At the PBEsol level, Sr₂HfRuO₆ (P4/mmm, No. 123) (at 5 GPa) shows a magnetic moment of 0.03 μB per atom. At the r2SCAN level, In4AlN5 (R3m) shows a hole mass (harmonic mean over directions) of 0.138 m_e.